Computed values

- bare monoclinic HfO2(001), C atom (bonded to 3 H and Si, and to Hf of the surface) of intact adsorbed SiMe4, coverage 0.95 per nm²: HSE06 ΔSCF on r2SCAN+rVV10 geometries (remark: its lab check passed, but had no case like this; the surface is metastable, as it has a lower form) binding energy E_b of the carbon 1s level with respect to the vacuum level of the surface without adsorbates (calibrated to one measured line) 289.63 eV